DFT results

antipolar Pbca phase of Hf0.5Zr0.5O2 with Ca substituted on 6.25% of the cation sites and 3.12% of the O sites vacant for charge compensation, film constrained in plane to the (111) net of the polar phase, biaxially strained by 0%, own lowest-energy orientation, alloy modeled by one Hf15Zr15Ca2O62 SQS by r2SCAN+rVV10 => ECN(O) 3.4, average bond length lav of O 2.139 Å
monoclinic (P21/c) ZrO2 with Si on 3.12% of the cation sites and Ti on 3.12% of the cation sites, stress-free, one quasi-random Zr30SiTiO64 cell by r2SCAN+rVV10 => ECN(O) 3.2, average bond length lav of O 2.103 Å
wurtzite Zn0.67Mg0.33O with La on 4.17% of the cation sites and compensating vacancies on 2.08% of the cation sites, stress-free, one quasi-random Zn29Mg16La2O48 cell by r2SCAN+rVV10 => ECN(O) 3.8, average bond length lav of O 1.976 Å
antipolar Pbca phase of Hf0.5Zr0.5O2 with Be substituted on 3.12% of the cation sites and 1.56% of the O sites vacant for charge compensation, film constrained in plane to the (001) net of the polar phase, biaxially strained by -2%, own lowest-energy orientation, alloy modeled by one Zr16Hf15BeO63 SQS by r2SCAN+rVV10 => ECN(O) 3.3, average bond length lav of O 2.107 Å